First-principles data

| Formula | Symmetry | Case | Theory | Remark | Quadrupole coupling eQVzz/h of ¹¹⁵In [MHz] | Net spin on the atom (in its Voronoi cell) [electrons] |
|---|---|---|---|---|---|---|
| InGaZnO4 | P2/m, No. 10 | In vacancy complexed with antisite Ga on the Zn sublattice (V_In–Ga_Zn), Ga and Zn ordered in rows, charge -1, spin 1/2, on the In site with 6 O at a mean 2.19 Å, about Cs symmetry, nucleus: In with 6 O at 2.15 to 2.21 Å, 3.83 Å from the atom with the most spin | r2SCAN on HSE06 geometries | - | 141 | 0.000 |
| cubic In2O3 | - | native O interstitial complexed with Ti on the In site (O_i–Ti_In), charge 0, spin 1/2, on the In site with 6 O at a mean 2.19 Å, about C1 symmetry, nucleus: In with 6 O at 2.13 to 2.25 Å, 3.03 Å from the atom with the most spin | PBEsol on HSE06 geometries | this charge is never the stable one | 134 | -0.002 |